Computed values

We ran r2SCAN+rVV10//rev-vdW-DF2 on PtI2 adsorbed on Si-terminated PtSi(011) (axes b < a < c) (remark: the same calculation in rev-vdW-DF2 missed its lab check) and found that its adsorption energy E_ads (negative = bound) is -5.01 eV and its formation energy w.r.t. Pt(s) + HI(g) + H2(g) is -3.13 eV.

We ran HSE06 ΔSCF on an N atom (bonded to 3 Si at 1.65 to 1.76 Å; 3.0 Å from the defect's centre; 5.5 Å into the amorphous Si3N4 from the interface at the metal face (0001) of Al0.25Ga0.75N) at an N vacancy (charge +1; 3.4 Å into the amorphous Si3N4 from the interface at the metal face (0001) of Al0.25Ga0.75N) in a stack of slab of Al0.25Ga0.75N with Si3N4-covered polar faces (remark: atoms' shifts narrowly missed their lab check; one small model of the interface) and found that its N 1s core-level shift relative to the same atom in the defect-free structure is 0.07 eV.

When the gas-phase ligand-exchange reaction MoI4 + AlH(CH3)2 → MoHI3 + Al(CH3)2I is calculated with CCSD(T)//ωB97X-D3(BJ) (remark: not checked against measurements), the heat of reaction ΔH at 298 K is -29.1 kJ mol⁻¹.

We ran rev-vdW-DF2 on inward diffusion of O at the Al-terminated θ-CuAl2(001) surface (1.4 O atoms/nm², from its most stable site up to 2.15 Å deep to that 2.15 to 5 Å deep) (remark: not checked against measurements) and found that its effective barrier for the overall process, ZPE not included is 1.13 eV, its ΔE_ZPE (transition state minus initial state) is -0.02 eV and its rate prefactor ν at 300 °C is 9.8e+12 s⁻¹.

When an O atom (bonded to 2 Ga and 1 Zn; 3.42 Å from the defect) at interstitial H (charge -1; as H on metal; nearest metals Ga at 1.6 Å, Zn at 1.9 Å, Ga at 2.5 Å, Zn at 3.2 Å and Zn at 3.5 Å) in amorphous multicomponent oxide with In, Ga and Zn cations in a mole ratio of 1:3:6 is calculated with HSE06 on r2SCAN geometries (remark: such values missed their lab check; a learned potential made the glass; usually not the lowest form at this charge), the oxygen-17 quadrupolar coupling C_Q is 5.37 MHz.

When nitrogen on the fluorine site in calcium difluoride (Fm-3m, #225) is calculated with DD-RSH-CAM (remark: the carriers may be the host's own; a charge may not be stable; the host's gap may be too wide), the (+4/+3) level relative to the valence band maximum is 2.91 eV, the (+4/+3) level's depth below the conduction band minimum is 10.43 eV, the (+3/+2) level relative to the valence band maximum is 4.63 eV and the (+3/+2) level's depth below the conduction band minimum is 8.71 eV.

When the transition state of the gas-phase oxidative addition Rh(hfac)(CO)2 + H2 → RhH2(hfac)(CO)2 (singlet path; hfac: hexafluoroacetylacetonate) is calculated with ωB97X-D3(BJ), the r_H–H (bond being broken) is 0.95 Å, the Mayer bond index of the cleaving H–H bond is 0.52, the Rh-H distance (shorter forming bond) is 1.65 Å, the Rh-H Mayer bond order (shorter forming bond) is 0.53, the Rh-H distance (longer forming bond) is 1.68 Å and the Rh-H Mayer bond order (longer forming bond) is 0.47.

When an N dangling bond (backed by three Ga) near the interface of Al2O3 on GaN(0001) (1.2 Å into the GaN from interface 2, the N face, (000-1), of GaN against Al2O3, Fermi level at the VBM of GaN, against H2 molecules) is calculated with HSE06 (remark: one site in one model; not checked against measurements), the formation energy starting from the H-saturated site, charge state q = 0 is 2.54 eV and the formation energy starting from the H-saturated site, charge state q = -1 is 3.82 eV.

When the gas-phase reaction [InEt]2 → 2 InEt is calculated with r2SCAN-D4//PBE0-D3(BJ), the ΔH_diss at 298 K is 56.2 kJ mol⁻¹.

When polar orthorhombic ZrO2 (space group Pca2₁) (+2% biaxial strain in the (011) plane of the film) is calculated with r2SCAN+rVV10 (remark: not checked against measurements), the cell parameter a is 5.376 Å, the b-axis length is 5.066 Å and the unit-cell edge c is 5.102 Å.

We ran transition-state theory on rev-vdW-DF2//r2SCAN+rVV10 on the reaction O-[C4H12NSi]* + HfCp2Me2 → O-Hf(C5H5)2Me* + [C4H12NSi]Me (HfCp2Me2 = bis(cyclopentadienyl)dimethylhafnium) at a full inhibitor layer of bis(dimethylamino)dimethylsilane (bound by SiMe2(NMe2)2 + H* → SiC4H12N* + C2H7N; 1.7 per nm²), less one molecule per cell, on amorphous HfO2 with 6.7 OH/nm² (1.19 nm² surface unit cell, gas-phase pressure of 10 Pa) (remark: not checked against measurements; an unconfirmed saddle; one patch of a glass that a learned potential made; other bonds change too; with estimated vibrations) and found that its log10(net TOF / s⁻¹) at 150 °C, without competing reactions is -24.2, its log10(net TOF / s⁻¹) at 250 °C, without competing reactions is -20.2 and its log10(net TOF / s⁻¹) at 350 °C, without competing reactions is -17.4.

When indium-doped wurtzite AlN (8.33% of cation sites) with dopants filling consecutive basal planes in turn (Al44In4N48 cell at zero stress, most favorable ferroelectric switching path found without constraints in 48 formula units) is calculated with HSE06 on r2SCAN+rVV10 geometries (remark: not checked against measurements), the energy barrier for polarization reversal is 93.0 meV per formula unit.